DFT results

rhombohedral ZnCd3Ge4O12 (R3, no. 146) by r2SCAN → CBM effective mass 0.24 m_0
orthorhombic CrNaRbO4 (Cmcm, no. 63) by r2SCAN+rVV10 → theoretical density 3.32 g/cc, energy of cohesion 4.55 eV/atom